Simulation summary

A silver substitutional on magnesium (site 2 of 2) in MgSe (magnesium selenide) [Pmmn] (1 in 24) was studied in DD-r2SCANH, where its calculated largest gap near EF equals 2.495 eV, its calculated HOMO-LUMO energy gap ΔEHL equals 1.635 eV, its total spin moment ms of the cell equals 1 μB and its max. atomic spin moment ms equals 0.202 μB. Experimentally, undoped MgSe (zincblende, F-43m) has a band gap of 4.0 eV.
Within DFT-HSE06, a strontium substitutional on potassium in ordered Cs0.5K0.5O [C2/c] (1 in 8) (remark: doubtful: a hybrid seldom loses a moment, so this one has probably kept a false state from its start) is found to have a calculated largest gap near EF of 2.697 eV, a calculated HOMO-LUMO energy gap ΔEHL of 0.000 eV, a total spin moment ms of the cell of 0.000 μB and a max. atomic spin moment ms of 0.000 μB.